Computed values

Compound, Symmetry, Method, Result
Li4MoO5, P-1, "r2SCAN+U, quasi-harmonic to first order", average linear thermal expansion coefficient at 300 K (r2SCAN+U) 24.9 ppm/K; average Grüneisen parameter at 300 K (r2SCAN+U) 1.56; product of volumetric thermal expansion coefficient and isothermal bulk modulus at 300 K (r2SCAN+U) 5.41 MPa/K
stoppaniite (Be3Fe2Si6O18), -, "r2SCAN+U, quasi-harmonic to first order", "average linear thermal expansion coefficient at 300 K (r2SCAN+U) -0.4 ppm/K; average linear CTE (300–1000 K, r2SCAN+U) 1.1 ppm/K; average Grüneisen parameter at 300 K (r2SCAN+U) -0.11; product of volumetric thermal expansion coefficient and isothermal bulk modulus at 300 K (r2SCAN+U) -0.22 MPa/K"
RhTiSbO6, "P4_2nm, No. 102", "r2SCAN+U, quasi-harmonic to first order", "average linear thermal expansion coefficient at 300 K (r2SCAN+U) 3.8 ppm/K; average linear CTE (300–1000 K, r2SCAN+U) 5.2 ppm/K; average Grüneisen parameter at 300 K (r2SCAN+U) 0.92; product of volumetric thermal expansion coefficient and isothermal bulk modulus at 300 K (r2SCAN+U) 2.50 MPa/K"
Ni15Ti4O24, P-3m1, "r2SCAN+U, quasi-harmonic to first order", "average linear thermal expansion coefficient at 300 K (r2SCAN+U) 7.2 ppm/K; average linear CTE (300–1000 K, r2SCAN+U) 8.6 ppm/K; average Grüneisen parameter at 300 K (r2SCAN+U) 1.29; product of volumetric thermal expansion coefficient and isothermal bulk modulus at 300 K (r2SCAN+U) 4.05 MPa/K"
MoBO4, I41/amd, "r2SCAN+U, quasi-harmonic to first order", "average linear thermal expansion coefficient at 300 K (r2SCAN+U) 3.1 ppm/K; average linear CTE (300–1000 K, r2SCAN+U) 4.6 ppm/K; average Grüneisen parameter at 300 K (r2SCAN+U) 0.80; product of volumetric thermal expansion coefficient and isothermal bulk modulus at 300 K (r2SCAN+U) 2.21 MPa/K"
SrMn2O3, Cmc21, "r2SCAN+U, quasi-harmonic to first order", "average linear thermal expansion coefficient at 300 K (r2SCAN+U) 4.0 ppm/K; average linear CTE (300–1000 K, r2SCAN+U) 5.3 ppm/K; average Grüneisen parameter at 300 K (r2SCAN+U) 0.49; product of volumetric thermal expansion coefficient and isothermal bulk modulus at 300 K (r2SCAN+U) 1.10 MPa/K"
magnesium aluminum titanium oxide MgAl2TiO6, "R3, No. 146", "r2SCAN+U, quasi-harmonic to first order", "average linear thermal expansion coefficient at 300 K (r2SCAN+U) 6.9 ppm/K; average linear CTE (300–1000 K, r2SCAN+U) 8.8 ppm/K; average Grüneisen parameter at 300 K (r2SCAN+U) 1.42; product of volumetric thermal expansion coefficient and isothermal bulk modulus at 300 K (r2SCAN+U) 4.33 MPa/K"
pyroxmangite (manganese metasilicate), -, "r2SCAN+U, quasi-harmonic to first order", "average linear thermal expansion coefficient at 300 K (r2SCAN+U) 6.7 ppm/K; average linear CTE (300–1000 K, r2SCAN+U) 7.9 ppm/K; average Grüneisen parameter at 300 K (r2SCAN+U) 0.77; product of volumetric thermal expansion coefficient and isothermal bulk modulus at 300 K (r2SCAN+U) 1.87 MPa/K"